Calculated properties

At the r2SCAN+rVV10 level, triclinic C14H11N3O2 [P-1, #2] shows an elastic constant (C44) of 6.1 GPa, an elastic constant (C55) of 3.3 GPa, an elastic constant (C66) of 4.2 GPa, an elastic constant (C14) of -0.1 GPa, an elastic constant (C15) of 1.1 GPa and an elastic constant (C16) of 0.3 GPa.

At the DFT-r2SCAN level, orthorhombic PtIr2Mg3Gd2La [Amm2, #38] shows a states at the Fermi level per eV per atom of its element (La 5d) of 0.76, a states at the Fermi level per eV per atom of its element (La 4f) of 0.096, a states at the Fermi level per eV per atom of its element (Gd 5d) of 0.78, a states at the Fermi level per eV per atom of its element (Gd 4f) of 0.034, a states at the Fermi level per eV per atom of its element (Ir 5d) of 0.29 and a states at the Fermi level per eV per atom of its element (Pt 5d) of 0.12.